BiZn6 in P-3 | r2SCAN | net magnetization: 0.00 μB/atom
FTl in F-43m | r²SCAN+rVV10 | net magnetization: 0.00 μB/atom
Lu2HBr2 in R-3m | r²SCAN+rVV10 | net magnetization: 0.14 μB/atom
monoclinic Cu2S3Si | r²SCAN+rVV10 | net magnetization: 0.00 μB/atom
Br4SW in I4 | r²SCAN+rVV10 | net magnetization: 0.00 μB/atom
β-Li3PO4 in Pmn21 | r²SCAN+rVV10 | net magnetization: 0.00 μB/atom
HLiO in P4/nmm | r²SCAN+rVV10 | net magnetization: 0.00 μB/atom
ordered HgMo2Te1.5Se2.5 in Pm | r²SCAN+rVV10 | net magnetization: 0.00 μB/atom